Simulation summary

| crystal | system | functional | remark | electron energy at the ionization cross section maximum [eV] |
|---|---|---|---|---|
| gaseous GaMe(NH2) | name: amido(methyl)gallium | binary-encounter-Bethe (BEB) theory on G0W0 levels//ωB97X-D3(BJ) | not checked against measurements | 72 |